Calculations on a neutral tin antisite on the platinum site (Sn_Pt) in SnPd8Pt2 (P-1) (33-atom cell, chemical potentials of the pure elements) with HSE (remark: doubtful: it includes the strain energy of another functional's geometry) yield a formation energy of -2.6 eV. Calculations on a nitrogen-for-oxygen substitution (N_O) (site 3 of 6) in Pt2CuCa7O12 (C2) (1 in every 24 substituted) with r²SCAN yield a net spin moment of the cell of 1 μB and a largest spin moment on one atom of 0.623 μB. With GGA-PBEsol, we obtain for a neutral lead antisite on the tin site (Pb_Sn) in Sn2PbTe3 (Immm) (30-atom cell, chemical potentials of the pure elements) (remark: doubtful) a formation energy of -0.2 eV. Calculations on WTa3O6 (R3) with HSE (remark: doubtful: the cells may differ in a second way, such as a distortion that only some of them made, so their differences needn't come from the stated change) yield a density of states within about 0.4 eV of the Fermi level of 0.391 states/eV per atom. With DFT-LDA, we obtain for the (100) surface of NiAuSn6 (C2/m) (9.4 Å film) a density of states within about 0.2 eV of the Fermi level of 0.428 states/eV per atom. Calculations on NbLaNaKO5 (P4/nmm) with r²SCAN yield a calculated widest gap near the Fermi level of 4.051 eV and a calculated gap between filled and empty levels of 4.051 eV. With MS1, we obtain for the (11-20) surface of Pb2CdSeTe2 (P3m1) (6.6 Å film) an electron affinity of 4.1 eV. Calculations on the (001) surface of Y2OS2 (P21/c) (6.7 Å film) with r²SCAN+rVV10 yield a surface energy of 1.0 J/m2.